ZrGa12 (Fm-3m) by HISS -> volume 22.0 Å^3/atom
fcc Al, +3.38% [001]/[110] shear strain by HISS -> density of states within about 0.2 eV of the Fermi energy 0.320 states/eV per atom, average Fermi velocity 16.79 10⁵ m/s